DFT results

1. GaAl6P7 [R3], In substituting for Al (site 2 of 2), 1 in 12: r2SCAN meta-GGA calculated maximum bandgap in the neighbourhood of the Fermi energy 1.931 eV, calculated highest occupied to lowest unoccupied eigenvalue gap 1.931 eV
2. rhombohedral Ni2MoSi3 [R3m], (11-20) surface plane, 7.5 Å film: MACE-MPA-0 (machine-learned potential) specific surface energy 1.7 J/m2
3. MgPd5Zn2 [I4/mmm], (100) surface, 6.1 Å film: GGA-PBEsol specific surface energy 1.6 J/m2
4. trigonal GaInTe [P3m1]: GGA-PBEsol calculated band gap E_g 0.0 eV
5. trigonal ordered Al0.5In0.5SiS3 [P312]: r2SCAN+D3(BJ) atomic volume 21 Å³ per atom
6. tetragonal ordered Hf0.5Ti0.5IrNi2Ge2 [I4mm]: GGA-PBEsol D(E) averaged from about 0.4 eV below to about 0.4 eV above E_F 0.846 states/eV per atom, largest normal-mode wavenumber at the simulation cell's Brillouin-zone center 314.1 1/cm
7. monoclinic Cd3SbBr3 [Pm], Li dopant on a Cd site (site 1 of 3), 1 in 12: r2SCAN meta-GGA (remark: doubtful) ΔE_sub -1.0 eV
8. orthorhombic Zn2MgS2Se [Imm2], (100) surface plane, 9.7 Å film: rev-vdW-DF2 E_vac − E_VBM 6.1 eV
9. LaCoPoO6 [P312], neutral La interstitial, 27-atom cell: r2SCAN meta-GGA maximum atomic displacement in the host lattice 0.473 Å
10. KLi2LuSb2 [P-3m1], (11-20) surface, 9.2 Å film: HSEsol calculated min. direct gap 1.594 eV
11. tetragonal Al4Ag [I4/mmm], Cd dopant on an Ag site, 1 in 5: r2SCAN meta-GGA (remark: doubtful) D(E) averaged from about 0.4 eV below to about 0.4 eV above E_F 0.330 states/eV per atom
12. PbInClI2, Te dopant on an I site in a sheet, 8.33% Te: GGA-PBEsol vertical height h between the lowest and highest atoms 6.025 Å, average bond length at the dopant site (3 nearest neighbors) 3.058 Å, ΔA_atom/A_atom -0.357 %